With SevenNet-l3i5 (machine-learned potential), we obtain for the (110) surface of HfTi4C2N3 (space group I4mm) (4.3 Å film) a surface energy of 1.41 J/m².